DFT results

compound	case	theory	remark	result
gas-phase reaction La(dmap)3 + H2O → La(OH)(dmap)2 + Hdmap	dmap: 1-dimethylamino-2-propoxo	PBE0-D3(BJ)	not checked against measurements	reaction enthalpy at 298 K 46.0 kJ/mol; reaction entropy at 298 K and 1 bar 58 J/(mol K)
the gas-phase reaction MoO2Br2 + Si(NH2)(OSiH3)3 → MoO2(NHSi(OSiH3)3)Br + HBr	second reactant: a molecular model of an amino group on oxide; surface modeled: silicon oxynitride	PBE0-D3(BJ)//ωB97X-D3(BJ)	not checked against measurements	reaction enthalpy at 298 K 28.3 kJ/mol
gas-phase reaction Al(N(CH3)2)2(EtCp) → Al(cyclo[C(CH2)CHCHCHCH])(N(CH3)2)2 + CH3	-	RPBE//PBE0-D3(BJ)	not checked against measurements	reaction enthalpy at 298 K 248.5 kJ/mol
the gas-phase reaction MoH2Cp2 + Si(NH2)3 → MoHCp2 + SiH(NH2)3	second reactant: a molecular model of a K centre, which is a threefold Si with an unpaired electron; surface modeled: silicon nitride	PBE0-D3(BJ)//ωB97X-D3(BJ)	not checked against measurements	reaction enthalpy at 298 K -107.5 kJ/mol
gas-phase reaction GaH2(OSiMe3) → GaH + SiMe3(OH)	-	r²SCAN-D4//PBE0-D3(BJ)	not checked against measurements	reaction enthalpy at 298 K 157.6 kJ/mol
gas-phase reaction Al(N(CH3)2)2(hfac) → Al(CH3NCH2)(hfac) + HN(CH3)2	hfac: hexafluoroacetylacetonate	rev-vdW-DF2//PBE0-D3(BJ)	not checked against measurements	reaction enthalpy at 298 K 274.0 kJ/mol
the gas-phase reaction In(NEtMe)3 + H2O → In(NEtMe)2(OH) + HNEtMe	-	ωB97M-V//PBE0-D3(BJ)	not checked against measurements	reaction enthalpy at 298 K -24.2 kJ/mol; Gibbs energy of reaction at 298 K and 1 bar -36 kJ/mol; Gibbs energy of reaction at 500 K and 1 bar -45 kJ/mol; Gibbs energy of reaction at 700 K and 1 bar -55 kJ/mol
gas-phase reaction Al(CH3)Cl2 → Al(CH3)Cl + Cl	-	ωB97M(2)//PBE0-D3(BJ)	not checked against measurements	reaction enthalpy at 298 K 496.5 kJ/mol
gas-phase reaction MoCl4(thf)2 + NH3 → MoCl3(NH2)(thf)2 + HCl	thf: tetrahydrofuran	ωB97M(2)//PBE0-D3(BJ)	not checked against measurements	reaction enthalpy at 298 K 26.3 kJ/mol
homogeneous gas reaction BCl<sub>3</sub> + H → BCl<sub>2</sub> + HCl (abstraction by H)	-	PBE0-D3(BJ)//ωB97X-D3(BJ)	-	reaction enthalpy at 298 K 67.5 kJ/mol
gas-phase reaction Zr(tBu)(NMe2)3 → ZrH(NMe2)3 + Me2C=CH2	-	ωB97M-V//PBE0-D3(BJ)	not checked against measurements	reaction enthalpy at 298 K 86.1 kJ/mol; Gibbs energy of reaction at 298 K and 1 bar 33 kJ/mol; Gibbs energy of reaction at 500 K and 1 bar -5 kJ/mol; Gibbs energy of reaction at 700 K and 1 bar -43 kJ/mol
the gas-phase ligand exchange WCl6 + BH3 → WHCl5 + BH2Cl	-	r²SCAN-D4//ωB97X-D3(BJ)	not checked against measurements	reaction enthalpy at 298 K -0.1 kJ/mol
gas-phase reaction Mg(NMe2)2 + H2O → Mg(NMe2)(OH) + HNMe2	-	ωB97M(2)//PBE0-D3(BJ)	not checked against measurements	reaction enthalpy at 298 K -68.1 kJ/mol
gas-phase reaction cyclo[CH2CH2CH2CH2CHCH] → cyclo[CCHCH2CH2CH2CH] + H2	-	ωB97M-V//PBE0-D3(BJ)	not checked against measurements	reaction enthalpy at 298 K 298.0 kJ/mol
gas-phase reaction AlCl₃ + H₂O₂ → Al(OOH)Cl₂ + HCl	-	r²SCAN-D4//ωB97X-D3(BJ)	-	reaction enthalpy at 298 K -1.8 kJ/mol
gas-phase reaction Al(CH3CH(CH2)CH3)2(CH2CHCH2) → Al(CH3CH(CH2)CH3)(CH2CHCH2) + CH3CH(CH2)CH3	-	PBE0-D3(BJ)	not checked against measurements	reaction enthalpy at 298 K 296.1 kJ/mol; reaction entropy at 298 K and 1 bar 204 J/(mol K)